Relaxed structures from a DFT study of these cases, among others:
- the reaction 1/2 H2(g) → H(surface) on initially bare Al(111), after adsorbing 1.2 H per nm²
- the reaction H(g) → H(surface) on initially bare Al(111), after adsorbing 1.2 H per nm²
- the removal of one surface atom as Al(g) on initially bare Al(111), after adsorbing 1.2 H per nm²
- the removal of one surface atom as Al(g) on bare Al(111)
- the reaction 1/2 H2(g) → H(surface) on initially bare Al(111), after adsorbing 3.6 H per nm²
- the reaction H(g) → H(surface) on initially bare Al(111), after adsorbing 3.6 H per nm²
- the removal of one surface atom as AlH(g) on initially bare Al(111), after adsorbing 3.6 H per nm²
- the removal of one surface atom as AlH3(g) on initially bare Al(111), after adsorbing 3.6 H per nm²

They can include metastable forms and reference structures, such as a clean host or a free molecule. Learned potentials proposed many of the starting structures, and made any amorphous part.

The surface at one coverage (Al60H), relaxed in r2SCAN+rVV10 with the first 24 atoms held:
61
Lattice="9.7696 0 0 -4.8848 8.4608 0 0 0 29" pbc="T T F"
Al 3.256 0 2
Al 8.141 0 2
Al 0.814 1.41 2
Al 5.699 1.41 2
Al -1.628 2.82 2
Al 3.256 2.82 2
Al 0.814 4.23 2
Al 5.699 4.23 2
Al -1.628 5.641 2
Al 3.256 5.641 2
Al -4.071 7.051 2
Al 0.814 7.051 2
Al 1.628 0 4.303
Al 6.513 0 4.303
Al -0.814 1.41 4.303
Al 4.071 1.41 4.303
Al 1.628 2.82 4.303
Al 6.513 2.82 4.303
Al -0.814 4.23 4.303
Al 4.071 4.23 4.303
Al -3.256 5.641 4.303
Al 1.628 5.641 4.303
Al -0.814 7.051 4.303
Al 4.071 7.051 4.303
Al 2.443 1.409 6.622
Al 7.321 1.407 6.621
Al 0.003 2.817 6.619
Al 4.884 2.816 6.641
Al 2.444 4.223 6.622
Al 7.322 4.228 6.623
Al -0.002 5.636 6.613
Al 4.886 5.634 6.624
Al -2.447 7.042 6.618
Al 2.439 7.051 6.62
Al 0 8.459 6.623
Al 4.883 8.456 6.613
Al 8.137 0.001 8.943
Al 0.818 1.396 8.941
Al -1.612 2.814 8.928
Al 0.818 4.228 8.942
Al -1.632 5.623 8.943
Al 3.244 5.649 8.931
Al 0.801 7.047 8.942
Al 5.686 7.038 8.943
Al -1.644 8.434 8.926
Al 5.69 1.411 8.968
Al 3.26 2.812 8.968
Al 5.69 4.214 8.971
Al 4.028 1.338 11.281
Al -0.798 1.4 11.289
Al 1.629 2.808 11.288
Al 6.578 2.813 11.285
Al -0.801 4.224 11.29
Al 4.031 4.284 11.285
Al 1.608 5.649 11.289
Al 6.504 5.627 11.292
Al -0.831 7.022 11.292
Al 4.057 7.06 11.291
Al -3.276 8.433 11.292
Al 1.616 8.456 11.289
H 4.858 2.802 12.143

The surface at one coverage (Al60H3), relaxed in r2SCAN+rVV10 with the first 24 atoms held:
63
Lattice="9.7696 0 0 -4.8848 8.4608 0 0 0 29" pbc="T T F"
Al 3.256 0 2
Al 8.141 0 2
Al 0.814 1.41 2
Al 5.699 1.41 2
Al -1.628 2.82 2
Al 3.256 2.82 2
Al 0.814 4.23 2
Al 5.699 4.23 2
Al -1.628 5.641 2
Al 3.256 5.641 2
Al -4.071 7.051 2
Al 0.814 7.051 2
Al 1.628 0 4.303
Al 6.513 0 4.303
Al -0.814 1.41 4.303
Al 4.071 1.41 4.303
Al 1.628 2.82 4.303
Al 6.513 2.82 4.303
Al -0.814 4.23 4.303
Al 4.071 4.23 4.303
Al -3.256 5.641 4.303
Al 1.628 5.641 4.303
Al -0.814 7.051 4.303
Al 4.071 7.051 4.303
Al 9.76 0.002 6.624
Al 2.446 1.406 6.597
Al 7.324 1.405 6.633
Al -0.007 2.814 6.6
Al 4.874 2.819 6.626
Al 2.441 4.228 6.594
Al 7.324 4.226 6.61
Al 0 5.628 6.622
Al 4.881 5.646 6.612
Al -2.437 7.041 6.607
Al 2.443 7.055 6.628
Al 0.006 8.451 6.615
Al 0.844 1.411 8.92
Al 5.694 1.423 8.94
Al 8.119 2.798 8.944
Al 0.807 4.172 8.926
Al 5.683 4.249 8.922
Al -1.629 5.615 8.937
Al 3.245 5.65 8.932
Al 0.814 7.017 8.935
Al -4.048 7.052 8.909
Al -1.608 8.443 8.919
Al 3.227 2.822 8.956
Al 3.244 8.454 8.974
Al -0.761 1.393 11.225
Al 4.069 1.405 11.248
Al 4.055 4.273 11.243
Al 1.576 5.577 11.225
Al 4.141 7.057 11.24
Al -3.214 8.441 11.238
Al 1.537 8.453 11.248
Al 6.458 2.887 11.261
Al -0.853 4.191 11.26
Al -3.25 5.649 11.279
Al -0.827 7.016 11.275
Al 1.636 2.804 11.612
H 7.342 1.312 12.133
H 2.451 7.105 12.121
H 1.667 2.789 13.225

The surface at one coverage (Al60H3), relaxed in r2SCAN+rVV10 with the first 24 atoms held:
63
Lattice="9.7696 0 0 -4.8848 8.4608 0 0 0 29" pbc="T T F"
Al 3.256 0 2
Al 8.141 0 2
Al 0.814 1.41 2
Al 5.699 1.41 2
Al -1.628 2.82 2
Al 3.256 2.82 2
Al 0.814 4.23 2
Al 5.699 4.23 2
Al -1.628 5.641 2
Al 3.256 5.641 2
Al -4.071 7.051 2
Al 0.814 7.051 2
Al 1.628 0 4.303
Al 6.513 0 4.303
Al -0.814 1.41 4.303
Al 4.071 1.41 4.303
Al 1.628 2.82 4.303
Al 6.513 2.82 4.303
Al -0.814 4.23 4.303
Al 4.071 4.23 4.303
Al -3.256 5.641 4.303
Al 1.628 5.641 4.303
Al -0.814 7.051 4.303
Al 4.071 7.051 4.303
Al 4.887 0.001 6.613
Al 9.763 0.005 6.615
Al 2.454 1.398 6.622
Al 7.32 1.418 6.613
Al -0.002 2.825 6.623
Al 4.895 2.82 6.614
Al -2.439 4.232 6.621
Al 2.44 4.226 6.599
Al -0.003 5.631 6.627
Al 4.884 5.645 6.611
Al -2.444 7.045 6.608
Al 2.431 7.061 6.61
Al 8.127 0.016 8.917
Al 0.817 1.416 8.929
Al 5.696 1.417 8.917
Al 3.26 2.816 8.923
Al 8.138 2.824 8.918
Al 5.705 4.237 8.908
Al 3.263 5.648 8.899
Al -4.069 7.063 8.914
Al 0.813 4.243 9.014
Al -1.622 5.668 8.968
Al 0.793 7.044 8.995
Al -1.61 8.446 8.963
Al 6.508 0.026 11.241
Al 4.06 1.401 11.25
Al 8.934 1.392 11.224
Al -0.948 4.212 11.245
Al 4.101 4.242 11.213
Al 6.493 5.661 11.239
Al 4.113 7.081 11.238
Al 1.641 0.017 11.255
Al 6.466 2.795 11.255
Al 1.729 5.728 11.345
Al 1.641 2.82 11.385
H 1.529 5.635 13.123
H 1.557 3.106 13.159
Al 0.441 4.36 13.433
H -0.077 4.392 14.929

The surface at one coverage (Al60H4), relaxed in r2SCAN+rVV10 with the first 24 atoms held:
64
Lattice="9.7696 0 0 -4.8848 8.4608 0 0 0 29" pbc="T T F"
Al 3.256 0 2
Al 8.141 0 2
Al 0.814 1.41 2
Al 5.699 1.41 2
Al -1.628 2.82 2
Al 3.256 2.82 2
Al 0.814 4.23 2
Al 5.699 4.23 2
Al -1.628 5.641 2
Al 3.256 5.641 2
Al -4.071 7.051 2
Al 0.814 7.051 2
Al 1.628 0 4.303
Al 6.513 0 4.303
Al -0.814 1.41 4.303
Al 4.071 1.41 4.303
Al 1.628 2.82 4.303
Al 6.513 2.82 4.303
Al -0.814 4.23 4.303
Al 4.071 4.23 4.303
Al -3.256 5.641 4.303
Al 1.628 5.641 4.303
Al -0.814 7.051 4.303
Al 4.071 7.051 4.303
Al 0.013 0.004 6.612
Al 2.446 1.411 6.61
Al 7.335 1.41 6.618
Al 0.006 2.815 6.616
Al 4.878 2.829 6.644
Al 2.451 4.238 6.624
Al 7.326 4.221 6.613
Al 0.009 5.631 6.63
Al 4.879 5.645 6.604
Al -2.445 7.049 6.606
Al 2.448 7.046 6.608
Al -0.001 8.454 6.601
Al 3.255 -0.001 8.912
Al 5.694 1.395 8.921
Al 3.229 2.816 8.947
Al -1.642 5.646 8.912
Al 0.813 7.045 8.919
Al 5.687 7.035 8.942
Al 3.257 8.44 8.904
Al 0.825 1.42 8.951
Al -1.6 2.805 8.968
Al 0.831 4.207 8.968
Al 5.702 4.25 8.964
Al 3.273 5.642 8.955
Al 1.638 0.001 11.201
Al 4.068 1.39 11.232
Al 6.523 2.796 11.211
Al 4.035 4.164 11.232
Al 1.605 5.683 11.218
Al -0.808 7.074 11.241
Al 6.515 0.019 11.256
Al -0.779 1.403 11.251
Al -0.761 4.23 11.277
Al -3.166 5.612 11.397
Al 4.028 7.086 11.391
H -0.236 2.803 12.199
H 6.4 5.714 13.18
H 4.183 6.94 13.179
Al 4.754 5.359 13.439
H 4.487 4.837 14.909

The surface at one coverage (Al60H6), relaxed in r2SCAN+rVV10 with the first 24 atoms held:
66
Lattice="9.7696 0 0 -4.8848 8.4608 0 0 0 29" pbc="T T F"
Al 3.256 0 2
Al 8.141 0 2
Al 0.814 1.41 2
Al 5.699 1.41 2
Al -1.628 2.82 2
Al 3.256 2.82 2
Al 0.814 4.23 2
Al 5.699 4.23 2
Al -1.628 5.641 2
Al 3.256 5.641 2
Al -4.071 7.051 2
Al 0.814 7.051 2
Al 1.628 0 4.303
Al 6.513 0 4.303
Al -0.814 1.41 4.303
Al 4.071 1.41 4.303
Al 1.628 2.82 4.303
Al 6.513 2.82 4.303
Al -0.814 4.23 4.303
Al 4.071 4.23 4.303
Al -3.256 5.641 4.303
Al 1.628 5.641 4.303
Al -0.814 7.051 4.303
Al 4.071 7.051 4.303
Al 4.882 0.008 6.611
Al 9.76 0.001 6.621
Al 2.434 1.413 6.622
Al 7.322 1.407 6.6
Al -0.005 2.809 6.615
Al 4.865 2.828 6.621
Al 2.437 4.232 6.616
Al 7.318 4.226 6.608
Al 0.004 5.626 6.617
Al 4.866 5.645 6.608
Al 2.442 7.047 6.609
Al -2.446 7.054 6.584
Al 8.145 0.007 8.907
Al 5.716 1.419 8.897
Al -1.623 2.816 8.905
Al 5.705 4.245 8.89
Al -1.638 5.644 8.92
Al 3.234 5.64 8.943
Al -4.066 7.05 8.914
Al 0.804 7.066 8.902
Al 3.228 0.003 8.964
Al 0.827 1.42 8.974
Al 3.24 2.835 8.957
Al 0.829 4.215 8.961
Al 4.095 1.445 11.203
Al 8.912 1.403 11.236
Al 6.508 2.826 11.244
Al -0.819 4.21 11.195
Al 4.065 4.24 11.236
Al 4.038 7.064 11.183
Al 6.495 0.002 11.253
Al 1.607 5.623 11.258
Al 6.468 5.616 11.332
Al -0.804 7.056 11.329
Al 1.565 0.07 11.409
H 2.575 1.413 12.037
H 2.563 4.431 12.175
H -3.187 5.69 13.158
H -0.954 7.087 13.182
H -3.323 8.274 13.245
Al -2.466 7.004 13.871
H -2.437 6.943 15.452

The surface at one coverage (Al60H9), relaxed in r2SCAN+rVV10 with the first 24 atoms held:
69
Lattice="9.7696 0 0 -4.8848 8.4608 0 0 0 29" pbc="T T F"
Al 3.256 0 2
Al 8.141 0 2
Al 0.814 1.41 2
Al 5.699 1.41 2
Al -1.628 2.82 2
Al 3.256 2.82 2
Al 0.814 4.23 2
Al 5.699 4.23 2
Al -1.628 5.641 2
Al 3.256 5.641 2
Al -4.071 7.051 2
Al 0.814 7.051 2
Al 1.628 0 4.303
Al 6.513 0 4.303
Al -0.814 1.41 4.303
Al 4.071 1.41 4.303
Al 1.628 2.82 4.303
Al 6.513 2.82 4.303
Al -0.814 4.23 4.303
Al 4.071 4.23 4.303
Al -3.256 5.641 4.303
Al 1.628 5.641 4.303
Al -0.814 7.051 4.303
Al 4.071 7.051 4.303
Al 0.015 0.004 6.643
Al 4.875 0.004 6.588
Al 2.44 1.409 6.621
Al 7.35 1.409 6.613
Al 0.018 2.806 6.596
Al 4.896 2.836 6.599
Al -2.434 4.239 6.596
Al 2.46 4.227 6.606
Al 0.004 5.639 6.599
Al 4.897 5.642 6.623
Al 2.458 7.045 6.605
Al -2.45 7.062 6.649
Al 5.707 1.398 8.887
Al 3.243 2.765 8.909
Al -1.636 2.859 8.886
Al 0.804 4.231 8.861
Al 5.681 4.229 8.924
Al 3.26 5.629 8.933
Al -1.636 5.668 8.916
Al 0.836 7.06 8.923
Al 3.247 0 8.988
Al 0.802 1.405 8.962
Al 5.665 7.027 9.011
Al 3.258 8.437 8.979
Al -0.809 1.486 11.216
Al 6.569 2.833 11.162
Al 1.612 2.911 11.207
Al 4.067 4.202 11.201
Al 1.675 5.626 11.176
Al -0.704 7.055 11.248
Al 4.163 1.454 11.317
Al -0.807 4.274 11.257
Al 6.49 5.605 11.296
Al -3.343 8.422 11.269
Al 6.632 0.001 11.387
H 2.452 6.923 12.024
H 2.183 1.427 12.105
H 0.06 0.292 12.168
H 4.92 5.368 12.163
H -3.113 7.023 12.352
H 4.155 1.34 13.143
H -0.731 7.161 13.11
H 6.402 0.108 13.244
Al 4.865 0.014 13.844
H -0.121 8.453 15.424

The surface at one coverage (Al60H12), relaxed in r2SCAN+rVV10 with the first 24 atoms held:
72
Lattice="9.7696 0 0 -4.8848 8.4608 0 0 0 29" pbc="T T F"
Al 3.256 0 2
Al 8.141 0 2
Al 0.814 1.41 2
Al 5.699 1.41 2
Al -1.628 2.82 2
Al 3.256 2.82 2
Al 0.814 4.23 2
Al 5.699 4.23 2
Al -1.628 5.641 2
Al 3.256 5.641 2
Al -4.071 7.051 2
Al 0.814 7.051 2
Al 1.628 0 4.303
Al 6.513 0 4.303
Al -0.814 1.41 4.303
Al 4.071 1.41 4.303
Al 1.628 2.82 4.303
Al 6.513 2.82 4.303
Al -0.814 4.23 4.303
Al 4.071 4.23 4.303
Al -3.256 5.641 4.303
Al 1.628 5.641 4.303
Al -0.814 7.051 4.303
Al 4.071 7.051 4.303
Al 4.895 0.003 6.615
Al 9.758 0.016 6.624
Al 2.422 1.431 6.601
Al 7.323 1.405 6.602
Al -0.008 2.825 6.614
Al 4.87 2.826 6.597
Al 7.32 4.226 6.602
Al 2.429 4.25 6.589
Al -0.002 5.649 6.598
Al 4.875 5.659 6.597
Al -2.453 7.058 6.581
Al 2.444 7.065 6.615
Al 3.259 0.001 8.888
Al 5.701 1.438 8.924
Al 3.225 2.841 8.929
Al 8.126 2.789 8.927
Al 0.81 4.236 8.901
Al 5.687 4.243 8.905
Al -1.635 5.635 8.868
Al 3.218 5.625 8.907
Al 0.819 7.02 8.916
Al -4.058 7.065 8.901
Al 8.12 0.001 8.953
Al 0.791 1.403 8.999
Al -0.826 4.246 11.126
Al -0.81 7.065 11.146
Al 4.055 1.441 11.217
Al 4.034 7.056 11.16
Al 1.579 8.407 11.219
Al 6.586 2.763 11.325
Al 1.556 2.929 11.32
Al 4.035 4.303 11.277
Al -3.227 5.657 11.266
Al -3.297 8.439 11.306
H 2.39 4.346 11.869
H 4.791 8.388 11.942
H 7.288 1.266 11.981
H 2.581 7.287 12.137
H 1.806 0.067 13.141
H 3.917 1.553 13.118
H 1.463 2.617 13.129
H 6.458 5.532 13.13
H 6.443 2.93 13.16
H 4.211 4.216 13.151
Al 2.416 1.444 13.825
Al 5.706 4.235 13.852
H 2.414 1.473 15.407
H 5.72 4.253 15.435

The surface at one coverage (Al60H18), relaxed in r2SCAN+rVV10 with the first 24 atoms held:
78
Lattice="9.7696 0 0 -4.8848 8.4608 0 0 0 29" pbc="T T F"
Al 3.256 0 2
Al 8.141 0 2
Al 0.814 1.41 2
Al 5.699 1.41 2
Al -1.628 2.82 2
Al 3.256 2.82 2
Al 0.814 4.23 2
Al 5.699 4.23 2
Al -1.628 5.641 2
Al 3.256 5.641 2
Al -4.071 7.051 2
Al 0.814 7.051 2
Al 1.628 0 4.303
Al 6.513 0 4.303
Al -0.814 1.41 4.303
Al 4.071 1.41 4.303
Al 1.628 2.82 4.303
Al 6.513 2.82 4.303
Al -0.814 4.23 4.303
Al 4.071 4.23 4.303
Al -3.256 5.641 4.303
Al 1.628 5.641 4.303
Al -0.814 7.051 4.303
Al 4.071 7.051 4.303
Al 4.894 0.004 6.607
Al 2.464 1.418 6.614
Al 7.341 1.425 6.603
Al 0.005 2.824 6.629
Al 4.882 2.829 6.625
Al 2.433 4.219 6.598
Al 7.32 4.223 6.605
Al 0.006 5.644 6.594
Al 4.893 5.65 6.596
Al -2.441 7.058 6.611
Al 2.442 7.06 6.59
Al -4.863 8.457 6.593
Al 0.808 1.393 8.884
Al 5.682 1.417 8.891
Al -1.626 2.869 8.946
Al -1.615 5.624 8.916
Al 3.262 5.62 8.878
Al 0.823 7.002 8.924
Al -1.632 8.394 8.935
Al 3.256 8.42 8.861
Al 3.26 2.857 8.97
Al 0.817 4.214 8.984
Al 5.696 4.218 8.985
Al 5.711 7.014 8.964
Al 6.589 0.126 11.08
Al -0.829 1.44 11.138
Al 1.69 0.021 11.224
Al 4.052 1.417 11.167
Al 1.578 2.725 11.216
Al 6.467 2.845 11.258
Al 4.136 7.036 11.288
Al -0.486 7.033 11.396
H 5.346 5.746 11.705
H 2.983 5.77 11.662
H -1.79 5.897 11.697
H 0.565 5.66 11.839
H 4.886 2.598 12.125
H -0.036 2.654 12.064
H 6.824 3.981 12.539
H 1.959 3.71 12.562
H -3.111 7.485 12.745
Al -3.139 5.715 12.817
Al 1.851 5.37 12.906
H 4.237 7.379 13.034
H -0.475 7.318 13.225
H 2.094 6.843 13.705
H 3.224 4.86 13.966
H -1.952 5.488 14.143
H 5.526 5.646 14.146
H 0.593 5.002 14.156
Al 3.915 6.345 14.298
Al -0.498 6.229 14.465
H 3.83 6.904 15.767
H -0.393 6.81 15.923

The surface at one coverage (Al60H24), relaxed in r2SCAN+rVV10 with the first 24 atoms held:
84
Lattice="9.7696 0 0 -4.8848 8.4608 0 0 0 29" pbc="T T F"
Al 3.256 0 2
Al 8.141 0 2
Al 0.814 1.41 2
Al 5.699 1.41 2
Al -1.628 2.82 2
Al 3.256 2.82 2
Al 0.814 4.23 2
Al 5.699 4.23 2
Al -1.628 5.641 2
Al 3.256 5.641 2
Al -4.071 7.051 2
Al 0.814 7.051 2
Al 1.628 0 4.303
Al 6.513 0 4.303
Al -0.814 1.41 4.303
Al 4.071 1.41 4.303
Al 1.628 2.82 4.303
Al 6.513 2.82 4.303
Al -0.814 4.23 4.303
Al 4.071 4.23 4.303
Al -3.256 5.641 4.303
Al 1.628 5.641 4.303
Al -0.814 7.051 4.303
Al 4.071 7.051 4.303
Al 2.459 1.415 6.595
Al 7.344 1.415 6.595
Al -0.023 2.844 6.604
Al 4.862 2.844 6.604
Al 2.417 4.196 6.607
Al 7.302 4.195 6.607
Al 0.016 5.623 6.6
Al 4.9 5.623 6.6
Al -2.438 7.052 6.605
Al 2.447 7.052 6.605
Al 0.005 8.447 6.602
Al 4.889 8.447 6.602
Al 0.8 1.424 8.848
Al 5.686 1.424 8.848
Al 3.259 0.013 8.912
Al 8.143 0.012 8.912
Al -1.647 5.612 8.854
Al 3.237 5.611 8.854
Al 0.813 7.029 8.914
Al 5.698 7.028 8.915
Al -1.623 2.815 9.089
Al 3.262 2.815 9.09
Al 0.815 4.218 9.087
Al 5.7 4.219 9.087
H -1.526 3.103 10.86
H 3.36 3.102 10.861
H 0.921 3.937 10.859
H 5.807 3.937 10.859
Al 1.599 0.034 11.146
Al 6.483 0.032 11.147
Al -0.845 6.997 11.145
Al 4.04 6.994 11.146
H 1.787 1.651 11.723
H 6.67 1.651 11.718
H -0.656 5.381 11.724
H 4.229 5.377 11.721
H -0.663 1.15 12.191
H 4.223 1.152 12.197
H -3.105 5.881 12.198
H 1.779 5.882 12.197
Al 3.134 2.471 12.438
Al 8.018 2.47 12.436
Al 0.691 4.561 12.438
Al 5.576 4.561 12.439
H -0.432 3.383 13.084
H 4.454 3.384 13.086
H 2.011 3.648 13.085
H 6.895 3.647 13.084
Al -3.897 7.07 13.307
Al 0.987 7.069 13.308
Al -1.456 8.422 13.306
Al 3.43 8.42 13.304
H 2.765 1.427 13.918
H 7.647 1.425 13.914
H 0.32 5.603 13.918
H 5.207 5.604 13.918
H -2.525 7.291 14.302
H 2.362 7.29 14.302
H -0.086 8.194 14.304
H 4.802 8.201 14.302
